Calculated properties

## HgCdS2 (No. 8)
r2SCAN results
average volume per atom: 25.7 Å3/atom